crystal	space group	case	method	remark	CBM depth below vacuum [eV]	expt.
orthorhombic Sb2Se3	#62	(001) face, Se termination above Sb, from the bulk band edges	r2SCAN+rVV10	-	4.5	Sb2Se3 (Pnma): electron affinity 4.15 eV
CrAlLa3S7	#4	(10-1) face, S termination above S and La, from the bulk band edges	r²SCAN	-	3.9	-
PdSi3P4	#121	(101) face, a half-occupied layer of Pd termination above P, from the bulk band edges	r²SCAN	-	5.2	-
Fe2Sr3O5	#71	(011) face, a half-occupied layer of O termination above Fe, O and Sr, from the bulk band edges	r2SCAN+U	-	3.0	-
SrBa2As4	#43	(100) face, As termination above As and Ba2Sr, from the bulk band edges	r2SCAN+rVV10	-	2.6	-
BaMn2Bi2	I4/mmm	(101) surface, ending in Bi over Mn, from the bulk band edges	r2SCAN+rVV10	-	4.0	-
YCuS2	P212121	(001) surface, ending in S over YCu, from the bulk band edges	r²SCAN	-	4.2	-
InTb3S6	#58	(010) face, Tb termination above S and S, from the bulk band edges	HSE	4f levels left out	3.6	-
rhombohedral B4C	-	(01-12) face, B termination above 2 B, from the bulk band edges	r²SCAN	-	3.8	-
TaBi3O7	#20	(010) face, O (out of 4 O) termination above 2 Bi, 3 O (out of 4 O) and 2 O, from the bulk band edges	HSE	-	2.1	-
Sr6TiO8	Fm-3m	(100) surface, ending in Sr2TiO4 over O, from the bulk band edges	HSE	-	0.3	-
Cu2Bi2O2TeSe	#99	(102) face, Cu termination above O and Se, from the bulk band edges	HSE	-	4.1	-
Pb3SI3Br	#11	(100) face, I termination above I and Pb, from the bulk band edges	HSE	-	4.0	-
MgSrO2	#62	(101) face, Mg termination above O, from the bulk band edges	HSE	-	-0.3	-
NbCrF6	#139	(110) face, a half-occupied layer of F termination above CrNbF4, from the bulk band edges	r2SCAN+U	-	3.7	-
SrZnC2O6	#148	(01-12) face, a half-occupied layer of O termination above C, O, a half-occupied layer of O and SrZn, from the bulk band edges	r²SCAN	-	2.4	-
CoCs3Br5	#140	(110) face, a half-occupied layer of Cs2Br2 termination above Cs, from the bulk band edges	r2SCAN+U+rVV10	-	3.0	-
TiInCoS3	#11	(10-1) face, In termination above S, from the bulk band edges	HSE	-	3.8	-
AlCo2Ta2Sb	#122	(101) face, Co termination above TaSb, Co and TaAl, from the bulk band edges	HSE	-	3.4	-
AlGaSb2	#122	(001) face, a half-occupied layer of Sb termination above GaAl, from the bulk band edges	r2SCAN+rVV10	-	3.8	-
AlInCu2Se3S	#1	(01-1) face, Cu termination above S, from the bulk band edges	r²SCAN	-	4.4	-
Mg4Se3S	Pmn21	(110) surface, ending in MgSe over MgSe and MgSe, from the bulk band edges	r2SCAN+rVV10	-	3.1	-
α-C2SH (Ca2SiO5H2)	-	(010) face, CaO2 termination above CaO, from the bulk band edges	r²SCAN	-	0.8	-
Ca2BaTe3	#164	(10-11) face, a half-occupied layer of Te termination above Ca, Te and Ba, from the bulk band edges	r2SCAN+rVV10	-	3.2	-
C7H8CuIN2O	P-1	(01-1) surface, ending in H (out of OH2) over OH (out of OH2) and CH, from the bulk band edges	HSE	-	2.7	-
Ag2PdF4	I4/mmm	(301) surface, ending in 2 F (out of AgF2) over Ag (out of AgF2) and Pd, from the bulk band edges	r²SCAN	-	5.0	-
Ba3CoSb2O9	P63/mmc	(10-10) surface, ending in half a plane of Ba2Co2 over O, from the bulk band edges	HSE	-	1.3	-
scheelite-type CrYO4	-	(001) face, 2 O termination above YCr, from the bulk band edges	HSE	-	5.0	-
AgSrTeF	#129	(100) face, AgSrTeF termination above AgSrTeF, from the bulk band edges	HSE	-	2.1	-
CaBaSiS4	#11	(001) face, Ba termination above S, from the bulk band edges	r2SCAN+rVV10	-	0.7	-
PdSrO3	#20	(010) face, a half-occupied layer of Sr2O2 termination above 2 O, from the bulk band edges	HSE	-	3.3	-
SnSe2O6	#14	(001) face, SeO termination above O and O, from the bulk band edges	HSE	-	3.1	-